Simulation summary

With revTPSS, we obtain for MgScCu2 [Fm-3m] a formation energy of -0.16 eV/atom.
Calculations on TiTaB₂ [Amm2] with RPA@r²SCAN yield a formation energy of -0.87 eV/atom.
Calculations on B₂Al₂N₃As [Pmm2] with optB88-vdW yield a formation energy of -0.76 eV/atom.
With MACE-MPA-0 (machine-learned potential), we obtain for PdCuSbO [P4/nmm] a formation energy of -0.40 eV/atom.
Calculations on Co6CuRuAl4 [I4mm] with BEEF-vdW yield a formation energy of -0.25 eV/atom.
Calculations on HfZrCTe [P6̄m2] with DFT-LDA yield a formation energy of -1.01 eV/atom.
With r²SCAN-L, we obtain for BeHgMgSe₃ [Imm2] (remark: doubtful: it includes the strain energy of another functional's geometry) a formation energy of -0.74 eV/atom.
Calculations on Ta₃Ti₅ [P4/mmm] with r²SCAN yield a formation energy of 0.12 eV/atom.
With GGA-PBEsol, we obtain for Ba₂Ga₂TaNbO₁₀ [P1̄] a formation energy of -2.68 eV/atom.
Calculations on Ca₂Li₃ [P3̄m1] with r²SCAN yield a formation energy of 0.10 eV/atom.
With r²SCAN, we obtain for Zr₃PtCu₂Al₃ [P6̄2m] a formation energy of -0.72 eV/atom.
With r²SCAN, we obtain for BeCu₂GeTe₂Se₂ [C2] a formation energy of -0.31 eV/atom.
With r²SCAN+D3(BJ)-ATM+SOC, we obtain for Cs3Ag3As2 [R-3m] a formation energy of -0.44 eV/atom.
With GGA-PBEsol, we obtain for Na₄AuI₂Cl [P2/m] a formation energy of -1.13 eV/atom.
With PET-OMAD-S (machine-learned potential), we obtain for Sc₂GaN₃ [Pmmm] a formation energy of -1.40 eV/atom.
With r²SCAN, we obtain for NaLiMgTe₂ [I4̄m2] a formation energy of -1.06 eV/atom.
With r²SCAN, we obtain for Ba₆S₅Te [C2/m] a formation energy of -2.37 eV/atom.
With HSE, we obtain for Ca2GaSn [Amm2] (remark: doubtful: it includes the strain energy of another functional's geometry) a formation energy of -0.62 eV/atom.
With PET-OMAD-S (machine-learned potential), we obtain for Na₂ZnSiSe₄ [I4̄] a formation energy of -0.78 eV/atom.
Calculations on Cs₂HgFBr₃ [Immm] with PET-MAD-S 1.6 (machine-learned potential) yield a formation energy of -1.74 eV/atom.
Calculations on TiRuRh₂ [P4/mmm] with OFR2 yield a formation energy of -0.48 eV/atom.
With GGA-PBEsol, we obtain for RbCuS [I4/mmm] (started as I4/mmm) a formation energy of -0.69 eV/atom.
With GGA-PBEsol, we obtain for HfIn2Tl [I-4m2] a formation energy of -0.02 eV/atom.
With rev-vdW-DF2, we obtain for Y₃Cu₂Al [P4/mmm] a formation energy of -0.35 eV/atom.
Calculations on Y₃RhAl₃Sn₂ [P6̄2m] with optB88-vdW yield a formation energy of -0.80 eV/atom.
With r²SCAN, we obtain for Zr₃Cu₂NiGa₃ [P6̄2m] a formation energy of -0.57 eV/atom.
Calculations on Cd₄HgS₃Te₂ [R3m] with HSE yield a formation energy of -0.56 eV/atom.
Calculations on WCu₃ [Pmm2] with GGA-PBEsol yield a formation energy of 0.33 eV/atom.
With GGA-PBEsol, we obtain for SnCO₂Cl [C2/m] a formation energy of -1.18 eV/atom.
Calculations on W₂InSi₃ [P4mm] with DFT-LDA yield a formation energy of -0.13 eV/atom.
Calculations on CsNa2As [R3m] with MACE-MPA-0 (machine-learned potential) yield a formation energy of -0.35 eV/atom.
With RPA@r²SCAN, we obtain for NiCu₂Al [F4̄3m] a formation energy of -0.24 eV/atom.